{"formula": "Ca3InGa", "sg": "Cmcm", "xc": "DFT (r2SCAN)", "ε_2 at 3 eV excluding the intraband (Drude) term": 6.1, "ε_2 at 5 eV excluding the intraband (Drude) term": 4.4}
{"formula": "BaMg5Si2", "sg": "Immm", "xc": "DFT (r2SCAN)", "DOS at E_F [per eV per atom]": 0.22}